DFT results

wurtzite AlN, Hf–Zn complex (Hf_Al–Zn_Al), charge -1, spin 1/2, about Cs symmetry, nucleus: Al with 4 N at 1.87 to 1.90 Å, 5.28 Å from the atom with the most spin / r2SCAN on HSE06 geometries (remark: rough, as it's sensitive to the k-mesh; the isotropic part lacks core polarization) / a_iso(²⁷Al) 22.2 MHz / ²⁷Al anisotropic hyperfine constant b (A∥ = a + 2b) 0.99 MHz